First-principles data

formula & system & theory & remark & minimum W-Cu internuclear distance [Å] & minimum W-Al internuclear distance [Å] & extra boundary-normal displacement of the grains compared with the clean boundary (positive = expansion) [Å] \\
\hline
W substituting for Cu at the (211) twin boundary of θ-CuAl$_{2}$ & solute concentration per unit boundary area: 1.36 nm⁻² & DFT (r2SCAN) & may include another fault beside the boundary & 2.50 & 2.53 & 0.04 \\